Computed values

## CaAl₁₂ (I4/mmm)
r2SCAN meta-GGA results
shear modulus: 32.1 GPa
Young's modulus: 84.7 GPa
Poisson ratio: 0.32
density: 2.63 g/cm³
hydrostatic bulk modulus: 77.8 GPa
universal anisotropy index: 0.23

## TaNi₆Cu (P-6m2)
r2SCAN meta-GGA results
absorption of a small sphere in water (400 to 700 nm): 12 μm²/μm³
absorption of a small sphere in water (700 to 1350 nm): 3.7 μm²/μm³